First-principles data

| compound | system | theory | remark | initial-state contribution to the O 1s binding energy shift from the average over O atoms in the defect-free film [eV] | O 1s binding energy shift in the initial-state approximation, relative to the same atom without the defect [eV] |
|---|---|---|---|---|---|
| amorphous InGaZnO4 | O atom (bonded to 2 In and 1 Zn; 3.53 Å from the defect) at an O vacancy (charge 0; the missing O was bonded to 3 In and 1 Ga; nearest metals In at 1.7 Å, In at 2.2 Å, Ga at 2.2 Å, In at 2.3 Å and Ga at 3.5 Å) | r2SCAN meta-GGA | not checked against measurements; a learned potential made the glass; it may ionize in a larger cell; with the core hole its sign may differ | -0.42 | -0.10 |